| Crystal | Space group | Case | Functional | Remark | Result |
|---|---|---|---|---|---|
| Li3P7 | P212121 | Se on P's site, site 4a at 0.03 0.93 0.23, in the growth that favours it most | r²SCAN with HSE06 band edges | - | midgap formation energy 2.15 eV |
| SnNiZr half-Heusler | - | N replacing Sn | r²SCAN with HSE06 band edges | further charges may be stable | unpaired-spin count for q = +1 0.00; unpaired-spin count for q = 0 1 |
| CdxZn1−xSe (x = 0.629) | #216 | random alloy | r²SCAN+rVV10 | - | ΔH_mix 9.8 meV/atom; interaction parameter Ω 0.084 eV per shared site; calculated density 5.56 g/cm³; relative excess volume V^E/V_Vegard -0.3 % |
| 2H-WSe2 | P63/mmc | P on W's site, in the growth that favours it most | r²SCAN+rVV10 with HSE06 band edges | further charges may be stable | formation energy (charge +1, Fermi level at VBM) 2.67 eV; formation energy (charge 0, Fermi level at VBM) 2.61 eV; formation energy (charge -1, Fermi level at VBM) 3.13 eV |